Calculated properties

compound, case, method, remark, "infrared intensity (per cell, field normal to the surface) [km/mol]"
OH-terminated amorphous SiO2 (4.1 OH nm⁻²), "band of the C-H stretch of CH bonded to two C (5 modes per cell) at the reacting site after the step O-H* + SiPh(OMe)3 → O-SiPh(OMe)2* + MeOH, supercell cross-section 1.5 nm²", GGA-PBEsol, "not checked against measurements; one small patch, and a learned potential made the glass; the product may have lower forms", 0.6
otherwise H-covered Si(001)-2×1, "band of the Si-H stretch of SiH bonded to Ge and two Si (one mode per cell) at the reacting site after the step Cl* + H* → HCl(g) (with one atom from each of two neighbouring top atoms that aren't dimerised (SiH-Cl and GeH-H); each site atom also has an outer H), 2.4 nm² cell", rev-vdW-DF2, not checked against measurements; the product may have lower forms, 18